Calculated properties

magnesium mercury sulfide MgHg$_2$S$_3$ (space group P3m1, No. 156), (11-20) surface, thickness t = 8.2 Å / HSE06@PBE / calculated E$_g$: 2.22 eV